At the DFT (r2SCAN) level, CeNi$_{4}$Ga (Cmmm) shows a magnetic moment of 0.00 Bohr magnetons per atom.
According to DFT (PBEsol), BaGe$_{3}$ (Pm-3m) has a magnetic moment of 0.00 Bohr magnetons per atom.
According to DFT (r2SCAN), Si$_{3}$P$_{2}$ (Imma) has a magnetic moment of 0.00 Bohr magnetons per atom.
At the DFT (r2SCAN) level, Ca2V2O7 (C2/m) shows a magnetic moment of 0.00 Bohr magnetons per atom.
According to DFT (r2SCAN), Pb$_{3}$P$_{4}$O$_{13}$ (P-1) has a magnetic moment of 0.00 Bohr magnetons per atom.
According to r2SCAN+rVV10, PtZrSe$_{4}$ (R-3m) has a magnetic moment of 0.00 Bohr magnetons per atom.
At the r2SCAN+rVV10 level, stannite Cu$_{2}$ZnSiTe$_{4}$ (I-42m) shows a magnetic moment of 0.00 Bohr magnetons per atom.
According to DFT (r2SCAN), NaPF$_{6}$ (P312) has a magnetic moment of 0.00 Bohr magnetons per atom.
At the DFT (r2SCAN) level, LiCuHfS3 (Cmc21) shows a magnetic moment of 0.00 Bohr magnetons per atom.
At the DFT (PBEsol) level, Al$_{2}$SnTe$_{4}$ (R-3m) shows a magnetic moment of 0.00 Bohr magnetons per atom.
At the DFT (r2SCAN) level, YPt$_{5}$ (P6/mmm) shows a magnetic moment of 0.00 Bohr magnetons per atom.
According to DFT (r2SCAN), marcasite FeS$_{2}$ has a magnetic moment of 0.00 Bohr magnetons per atom.
At the DFT (r2SCAN) level, Th2HfSi2 (P4/mbm) shows a magnetic moment of 0.00 Bohr magnetons per atom.
According to DFT (r2SCAN), FrPb$_{2}$Ta$_{3}$O$_{10}$ (Amm2) has a magnetic moment of 0.00 Bohr magnetons per atom.
At the r2SCAN+rVV10 level, Ca$_{3}$PdO$_{4}$ (C2/m) shows a magnetic moment of 0.00 Bohr magnetons per atom.
At the DFT (r2SCAN) level, GaTaO4 (I41md) shows a magnetic moment of 0.00 Bohr magnetons per atom.
According to r2SCAN+rVV10, Ga$_{2}$TeSe$_{4}$ (I4/m) has a magnetic moment of 0.00 Bohr magnetons per atom.
According to DFT (r2SCAN), HfTiTc (Cmcm) has a magnetic moment of 0.00 Bohr magnetons per atom.
According to DFT (PBEsol), HfOsAs (P-62m) has a magnetic moment of 0.00 Bohr magnetons per atom.
At the optB86b-vdW level, PtGeTe$_{3}$ (R3m) shows a magnetic moment of 0.00 Bohr magnetons per atom.
According to r2SCAN+rVV10, defect chalcopyrite HgGa$_{2}$Se$_{4}$ has a magnetic moment of 0.00 Bohr magnetons per atom.
At the hybrid DFT (HSE06) level, AgZnP (F-43m) shows a magnetic moment of 0.00 Bohr magnetons per atom.
According to PBE0, LiBaCl$_{3}$ (Imma) has a magnetic moment of 0.00 Bohr magnetons per atom.
According to rev-vdW-DF2, TiHO (Pmmn) has a magnetic moment of 0.00 Bohr magnetons per atom.